## monoclinic zirconia, N_{O}, charge +2, at a 3-fold site of O, C1 symmetry, local vibrational mode: the only one, mainly a stretch of O-N
PBEsol at r2SCAN's lattice results
remark: its lab check passed, but had no case like this
harmonic frequency ω: 1013 cm^-1

## otherwise H-passivated (110) surface of Si, band of the bend of SiH bonded to Ge and two Si (2 modes per cell) beside the reacting site before the step Si2H6(g) → Si2H5* + H* (at two bonded surface atoms (bare Ge and bare Ge)), 1.3 nm² per periodic cell
r2SCAN+rVV10 results
intensity-weighted average harmonic wavenumber: 620 cm^-1
harmonic wavenumber with deuterium substituted for hydrogen: 459 cm^-1

## C-type yttrium oxide, N_{O}–Al_{Y}, charge +2, C1 symmetry, local vibrational mode: the 3rd highest of 5, shared by the defect's Al and N
RPBE at r2SCAN's lattice results
remark: its lab check passed, but had no case like this
harmonic frequency ω: 670 cm^-1

## alpha-gallium nitride, Cd_{Ga}–B_{Ga}, charge -1, C1 symmetry, local vibrational mode: the 3rd highest of 7
HSE06 at r2SCAN's lattice results
remark: may lie within the host's longitudinal optical band
harmonic frequency ω: 769 cm^-1

## α-cristobalite SiO₂(101) slab bearing 4.9 single silanols (≡Si-OH) per square nanometer of surface, gain peak (mostly the O-H stretch of weakly hydrogen-bonded OH bonded to Si; the lower in wavenumber of 2 such) in the infrared difference spectrum (after less before, reacting groups only, field normal to the surface, 20 cm-1 line width) of the step Ta-O-H* + HfCl4 → Ta-O-HfCl3* + HCl (earlier: TaCl5 binds at O-H and loses Cl as HCl, then H2O replaces the grafted group's Cl with OH, releasing HCl (four times)), 1.6 nm² per periodic cell
r2SCAN+rVV10 results
remark: such values missed their lab check in r2SCAN+rVV10; the product may have lower forms
harmonic frequency ω: 3705 cm^-1

## quartz-type germanium dioxide, P_{Ge}, charge +1, C2 symmetry, local vibrational mode: the highest of 9
r2SCAN results
remark: its lab check passed, but had no case like this
harmonic frequency ω: 1088 cm^-1

## a-InGaZnO₄ terminated by OH at an areal density of 6.9 nm⁻², band of the scissor of CH2 bonded to C and O (3 modes per cell) at the reacting site after the step O-H* + Si(OEt)4 → O-Si(OEt)3* + EtOH, 1.2 nm² per periodic cell
rev-vdW-DF2 results
remark: such values missed their lab check in r2SCAN+rVV10; one small patch, and a learned potential made the glass; the product may have lower forms
intensity-weighted average harmonic wavenumber: 1459 cm^-1

## zinc-blende GaP (space group F-43m), O on P's site next to interstitial H, charge +2, Cs symmetry, local vibrational mode: the 3rd highest of 4, a bend or wag of H across its bond to O
PBEsol at r2SCAN's lattice results
harmonic wavenumber for a supercell of 64 lattice sites with single-k-point sampling: 601 cm^-1

## hydroxylated monoclinic HfO2(-111), with 2.3 terminal OH and 2.3 bridging OH per nm², band of the Hf-O stretch of O bonded to two Hf and Ru (mixed with the skeletal bend at Hf bonded to six O; one mode per cell) at the reacting site after the step O-H* + Ru(EtCp)(dmpd) → O-Ru(EtCp)* + Hdmpd (dmpd = 2,4-dimethylpentadienyl), 1.3 nm² cell
r2SCAN+rVV10 results
remark: such values missed their lab check in r2SCAN+rVV10; the product may have lower forms; less sure, as it couples to atoms that were held
harmonic frequency ω: 655 cm^-1

## molybdenite (molybdenum disulfide) (space group P6₃/mmc), O_{S}–F_{S}, 2H polytype, at the measured lattice, charge -1, Cs symmetry, local vibrational mode: the 2nd highest of 4
r2SCAN results
remark: may lie within the host's longitudinal optical band
harmonic frequency ω: 504 cm^-1

## bare Ru(0001), band of the symmetric Ru-F stretch of F bonded to three Ru (2 modes per cell) at the reacting site after the step WF5* → WF4* + F* (earlier: WF6 dissociates at its bond to F), 1.0 nm² cell
rev-vdW-DF2 results
remark: such values missed their lab check in r2SCAN+rVV10; the product may have lower forms
intensity-weighted average harmonic wavenumber: 375 cm^-1

## β-Si₃N₄(0001) with 6.0 NH₂/nm² and 6.0 NH/nm², band of the wag of NH2 bonded to Hf and Si (the lower in wavenumber of 2 such; one mode per cell) at the reacting site after the step N-HfCl2(NH2)* + NH3 → N-HfCl(NH2)2* + HCl (earlier: HfCl4 binds at N-H and loses Cl as HCl, then NH3 replaces the grafted group's Cl with NH2, releasing HCl), 1.5 nm² per periodic cell
rev-vdW-DF2 results
remark: such values missed their lab check in r2SCAN+rVV10; the product may have lower forms
harmonic frequency ω: 822 cm^-1

## 2H-tungsten diselenide, Hᵢ–Cl_{Se}, 2H polytype, at the measured lattice, charge 0, Cs symmetry, local vibrational mode: the 3rd highest of 3, a bend or wag of H across its bonds to W and Cl
RPBE results
harmonic frequency ω: 595 cm^-1

## clean germanium (100) surface with p(2×2) dimer buckling, band of the C-H stretch of CH3 bonded to N (the higher in wavenumber of 2 such; one mode per cell) at the reacting site after the step Hf(NEtMe)4 → Hf(NEtMe)3* + NEtMe*, 1.3 nm² per periodic cell
rev-vdW-DF2 results
remark: the product may have lower forms
harmonic frequency ω: 2870 cm^-1

## zinc telluride (space group F4̄3m), P_{Te}–Al_{Zn}, charge 0, C3v symmetry, local vibrational mode: the 3rd highest of 6 found about its light atoms, 2-fold degenerate
HSE06 at r2SCAN's lattice results
remark: the defect has a further local mode, which wasn't calculated; further local modes may be missing
harmonic wavenumber for a supercell of 64 lattice sites with single-k-point sampling: 282 cm^-1

## ZB gallium arsenide, Si_{Ga}–N_{As}, charge -1, Cs symmetry, local vibrational mode: the 2nd highest of 5
r2SCAN results
harmonic frequency ω: 549 cm^-1
harmonic wavenumber for a supercell of 64 lattice sites with single-k-point sampling: 553 cm^-1
harmonic frequency ω with nitrogen-15 substituted for the defect's nitrogen-14 atom: 533 cm^-1

## cubic scandium oxide, N_{O}–Mg_{Sc}, charge +1, C1 symmetry, local vibrational mode: the only one, mainly a stretch of O-N
PBEsol at r2SCAN's lattice results
remark: its lab check passed, but had no case like this
harmonic frequency ω: 1001 cm^-1

## hydroxylated hexagonal La₂O₃(0001) surface with 10.0 OH/nm², band of the bend of OH bonded to Hf and two La (the highest in wavenumber of 4 such; one mode per cell) at the reacting site after the step O-HfCl3* + H2O → O-HfCl2(OH)* + HCl (earlier: HfCl4 binds at O-H and loses Cl as HCl), 1.2 nm² per periodic cell
r2SCAN+rVV10 results
remark: such values missed their lab check in r2SCAN+rVV10; one of several forms of this termination; the product may have lower forms
harmonic frequency ω: 824 cm^-1
harmonic wavenumber with deuterium substituted for hydrogen: 600 cm^-1

## diamond (carbon), Sn_{C}–O_{C}, charge -1, C1 symmetry, local vibrational mode: the only one, mainly a stretch of C-O
HSE06 at r2SCAN's lattice results
harmonic frequency ω: 1535 cm^-1

## clean (111) surface of copper, band of the antisymmetric Si-C stretch of CH3 bonded to Si (mixed with the rock of CH3 bonded to Si; 2 modes per cell) at the reacting site after the step SiMe3(NMe2) → SiMe3* + NMe2*, 0.9 nm² per periodic cell
rev-vdW-DF2 results
remark: such values missed their lab check in r2SCAN+rVV10; the product may have lower forms
intensity-weighted average harmonic wavenumber: 653 cm^-1

## bare TiN(100), band of the antisymmetric Hf-Cl stretch of Cl bonded to Hf and Ti (one mode per cell) at the reacting site after the step HfCl4 → HfCl3* + Cl*, 1.2 nm² cell
r2SCAN+rVV10 results
remark: such values missed their lab check in r2SCAN+rVV10; the product may have lower forms
harmonic frequency ω: 353 cm^-1

## α-SnO (space group P4/nmm), In on Sn's site next to N on O's site, charge -1, Cs symmetry, local vibrational mode: the highest of 2
RPBE at r2SCAN's lattice results
remark: its lab check passed, but had no case like this
harmonic frequency ω: 568 cm^-1

## zinc blende aluminum arsenide (space group F4̄3m), Si_{Al}–Si_{Al}, charge 0, Cs symmetry, local vibrational mode: the 3rd highest of 6 found about its light atoms, mostly of atoms other than the defect's Si and Si, in a phonon gap
RPBE at r2SCAN's lattice results
remark: its lab check passed, but had no case like this; the defect has a further local mode, which wasn't calculated
harmonic wavenumber for a supercell of 64 lattice sites with single-k-point sampling: 322 cm^-1

## bixbyite In2O3 (space group Ia-3), N on O's site next to W on In's site, charge +2, C1 symmetry, local vibrational mode: the 2nd highest of 6, mostly of atoms other than the defect's N
HSE06 at r2SCAN's lattice results
remark: its lab check passed, but had no case like this
harmonic frequency ω: 702 cm^-1

## α-alumina, V_{Al}–C_{Al}, charge +2, C1 but nearly C3 symmetry, local vibrational mode: the highest of 3
r2SCAN results
remark: its lab check passed, but had no case like this; the ground state's spin is unsure; a nearby empty level may soften the modes too much
harmonic frequency ω: 1471 cm^-1
harmonic LVM frequency (defect carbon as ¹³C instead of ¹²C): 1428 cm^-1
¹⁸O-labelled mode wavenumber in the harmonic approximation (label replacing one ¹⁶O at 1.29 Å from the C of the defect): 1458 cm^-1

## clean Si₀.₅Ge₀.₅(001) (2 × 1), band of the wag of SiH2 bonded to C and Si (mixed with the Si-C stretch of CH3 bonded to Si; rock of CH3 bonded to Si; one mode per cell) at the reacting site after the step SiH3CH3(g) → SiH2CH3* + H* (at the two atoms of one dimer (bare Si and bare Si)), 2.5 nm² per periodic cell
rev-vdW-DF2 results
remark: the product may have lower forms
harmonic frequency ω: 649 cm^-1